AuLi₄Cl₅ (P2/c, No. 13) was studied in r2SCANh, where its magnetic moment equals 0.00 μB per atom.